Calculated properties

Calculations on orthorhombic W2CoB2 (space group Immm) with r2SCAN yield a rms displacement along one axis at 298 K (W) of 0.044 Å, a rms displacement along one axis at 298 K (Co) of 0.051 Å and a rms displacement along one axis at 298 K (B) of 0.063 Å.

Calculations on SnVO4 (space group I41md) with r2SCAN+U yield a rms displacement along one axis at 298 K (Sn) of 0.058 Å, a rms displacement along one axis at 298 K (V) of 0.072 Å and a rms displacement along one axis at 298 K (O) of 0.072 Å.